Computed values

[r2SCAN+U] monoclinic LiMnAsO7C [P21]: magnetization M = 0.00 Bohr magnetons per atom
[DFT-r2SCAN] tetragonal Sn2Pu [I41/amd]: magnetization M = 0.00 Bohr magnetons per atom